Computed values

SnZrS₄ in P2/m, 2D sheet, 2 layers | HSE06 | ionization energy: 7.18 eV
AlN (aluminum nitride), 2D sheet | WC | ionization energy: 5.40 eV
SnZrSSe₃ in Cm, 2D sheet, 1 layer | r2SCAN | ionization energy: 6.31 eV
zinc-blende ZnSe (110) surface in F-43m, 17.9 Å film | PBE | ionization energy: 5.63 eV; vs experiment: ionisation energy 6.82 eV ((110) face, photothreshold)